PBEsol ΔSCF on r²SCAN+rVV10 geometries gives a surface Ir atom (bonded to 9 Ir, and to Br of the adsorbate; 0.1 Å above the adsorbate-free surface's top heavy atom) beside intact adsorbed HBr on bare Ir(111) slab (adsorption density 0.98 nm⁻²) (remark: at best metastable, as a reacted form is lower) a core-level Ir 4f7/2 binding energy (from the Fermi level, calibrated to one measured line) of 60.54 eV and a core-level Ir 4f7/2 binding-energy shift (relative to the substrate's own line) of -0.27 eV.